{"formula": "layered hexagonal (held flat) AlN with Ti on 2.08% of the cation sites and C on 2.08% of the anion sites", "case": "stress-free, one quasi-random Al47TiCN47 cell", "xc": "r²SCAN+rVV10", "effective coordination number of C": 5.0, "mean bond length of C [Å]": 1.966}